DFT results

Crystal	Symmetry	Theory	Highest phonon frequency ω_max [cm-1]	Highest Γ-point LO phonon wavenumber [cm-1]	Average phonon frequency ⟨ω⟩ [cm-1]	Debye temperature from the mean phonon frequency [K]	Largest phonon band gap [cm-1]	Zero-point energy (ZPE) [meV per atom]
tetragonal Zr3Pd4Bi2Sb2	I-42m	r2SCAN	213	213	138	265	0	25.7